r2SCAN with HSE06 band edges gives a Gd-on-Ba substitution in barium magnesium gallium phosphide Ba$_2$MgGa$_2$P$_4$ (C2/m) (remark: 4f levels left out) a (+1/0) CTL above the VBM of 0.90 eV and a donor ionization energy (+1/0) of 0.01 eV. r²SCAN predicts that substitutional Zn neighboring interstitial O in Si has an acceptor ionization energy (0/-1) of 0.59 eV and a (-1/-2) CTL above the VBM of 0.72 eV. r2SCAN+rVV10 with HSE06 band edges predicts that interstitial Li in hafnium sulfide HfS$_2$ (R-3m) (remark: Its formation energy is below zero at every Fermi level, so either the crystal takes up this defect in bulk, or a competing phase that would limit it isn't listed) has a (+1/0) CTL above the VBM of 1.80 eV and a donor ionization energy (+1/0) of 0.02 eV. r2SCAN with HSE06 band edges predicts that a Mg interstitial in MgSeO$_4$ (Pnma) (remark: further charges may be stable) has a (+2/+1) CTL above the VBM of 3.11 eV, a (+2/+1) CTL below the CBM of 2.51 eV, a (+1/0) CTL above the VBM of 3.60 eV and a donor ionization energy (+1/0) of 2.03 eV.